When Er on Ca's site in CaSi2O5 (space group P-1) (site 2i at 0.32 0.96 0.32, in the growth that favours it most) is calculated with r2SCAN with HSE06 band edges, the formation energy (EF = Eg/2) is -0.30 eV. When a Hᵢ center in spinel ZnAl₂S₄ (in the growth regime where the defect forms most readily) is calculated with r2SCAN with HSE06 band edges, the formation energy (EF = Eg/2) is 1.90 eV. When an O_Sb center in half-Heusler TiCoSb (space group F4̄3m) (in the growth regime where the defect forms most readily) is calculated with r2SCAN with HSE06 band edges, the formation energy (EF = Eg/2) is 6.01 eV. We ran r2SCAN+rVV10 with HSE06 band edges on F on S's site in Cd4Te2SeS (space group I-42m) (in the growth that favours it most) and found that its formation energy (EF = Eg/2) is 0.72 eV. When an Oᵢ center in rhombohedral Ca₃(BO₃)₂ (space group R3̄c) (in the growth regime where the defect forms most readily) is calculated with r2SCAN with HSE06 band edges, the formation energy (EF = Eg/2) is 1.43 eV. When a Caᵢ center in monoclinic CaP₂O₆ (space group Cc) (in the growth regime where the defect forms most readily) is calculated with r2SCAN with HSE06 band edges (remark: further charges may be stable), the formation energy (EF = Eg/2) is 3.82 eV. When an As_Te center in tetragonal AgAl₃As₂Te₂ (space group P4̄m2) (in the growth regime where the defect forms most readily) is calculated with r2SCAN+rVV10 with HSE06 band edges, the formation energy (EF = Eg/2) is 0.27 eV. We ran r2SCAN with HSE06 band edges on Ti vacancy in ZrTiO4 (space group P2/c) (in the growth that favours it most) and found that its formation energy (EF = Eg/2) is 4.57 eV. When a Cd_Cu center in wurtz-stannite Cu₂CdSnS₄ (in the growth regime where the defect forms most readily) is calculated with r2SCAN with HSE06 band edges, the formation energy (EF = Eg/2) is 0.36 eV. We ran r2SCAN+rVV10 with HSE06 band edges on a Hᵢ center in monoclinic CdZn₂Te₃ (space group Cc) (in the growth regime where the defect forms most readily) and found that its formation energy (EF = Eg/2) is 2.23 eV. We ran r2SCAN with HSE06 band edges on Be vacancy in BaBe2Si2O7 (space group Pmn21) (in the growth that favours it most) (remark: further charges may be stable) and found that its formation energy (EF = Eg/2) is 0.95 eV. We ran r2SCAN with HSE06 band edges on Ni on Ge's site in K2NiF4-type Ca2GeO4 (space group I4/mmm) (in the growth that favours it most) (remark: further charges may be stable) and found that its formation energy (EF = Eg/2) is -0.46 eV. When a Hᵢ center in orthorhombic Ba₃SnTeS₄ (space group Cmcm) (in the growth regime where the defect forms most readily) is calculated with r2SCAN+rVV10 with HSE06 band edges, the formation energy (EF = Eg/2) is 1.60 eV. We ran r2SCAN with HSE06 band edges on a Ti_Ta center in baddeleyite-type TaON (in the growth regime where the defect forms most readily) and found that its formation energy (EF = Eg/2) is 1.60 eV. We ran r2SCAN with HSE06 band edges on O vacancy in HfO2 (space group Pca21) (site 4a at 0.13 0.43 0.36, in the growth that favours it most) (remark: further charges may be stable) and found that its formation energy (EF = Eg/2) is -0.38 eV. We ran r2SCAN+rVV10 with HSE06 band edges on a Co_Ga center in tetragonal ordered Ga₀.₅Al₀.₅Sb (space group P4̄m2) (in the growth regime where the defect forms most readily) and found that its formation energy (EF = Eg/2) is 1.55 eV.